| Crystal | Space group | Theory | Volume [Å³/atom] |
|---|---|---|---|
| Sc$_3$Zr$_2$N$_5$ | Immm, no. 71 | r²SCAN | 12 |
| Sc$_3$Rh$_4$Al | P4/mmm, no. 123 | r²SCAN | 16 |
| SrLaSe2 | P4/mmm | r2SCAN+rVV10 | 29 |
| TiVH$_3$ | R3m, no. 160 | r²SCAN | 8 |
| Pb$_2$Ce$_2$N$_2$Se$_3$ | R$\bar{3}$m, no. 166 | r²SCAN | 23 |
| K$_5$SnP$_3$ | P2$_1$/c, no. 14 | r2SCAN+rVV10 | 30 |
| PbAlAsO$_6$ | P312, no. 149 | r2SCAN+rVV10 | 10 |
| Na2BaMo2O8 | C2/c | r²SCAN | 19 |
| AuHg2 | I4/mcm | r²SCAN | 22 |
| ScSbO$_4$ | Pnc2, no. 30 | r²SCAN | 12 |
| Ge3Te4 | R-3m | r²SCAN | 30 |
| Tl$_2$Zn$_3$S$_4$ | Ibam, no. 72 | r2SCAN+rVV10 | 22 |